| compound | system | method | remark | quadrupole coupling C_Q of ¹⁷O [MHz] | field-gradient asymmetry η |
|---|---|---|---|---|---|
| amorphous InGaZnO4 (cooled at 270 K/ps) | O atom (bonded to 1 In, 1 Ga and 1 Zn; 3.12 Å from the defect) at an O vacancy holding one H (charge -1; as H on metal; the missing O was bonded to 1 In and 2 Ga; nearest metals Ga at 1.7 Å, Ga at 1.8 Å, In at 2.5 Å, Ga at 3.4 Å and Zn at 3.4 Å) | DFT-r2SCAN | such values missed their lab check; a learned potential made the glass; metals trap two of the electrons, and in HSE06 such forms are almost never as stable as charge +1; includes a lasting rearrangement of the glass | 4.55 | 0.57 |
| am-In2O3 | O atom (bonded to 3 In; to 4 In without the defect; 3.14 Å from the defect) at an O vacancy (charge +2; the missing O was bonded to 3 In; nearest metals In at 2.1 Å, In at 2.1 Å, In at 2.3 Å, In at 3.5 Å and In at 3.6 Å) | DFT-r2SCAN | such values missed their lab check; a learned potential made the glass; includes a lasting rearrangement of the glass | 3.41 | 0.54 |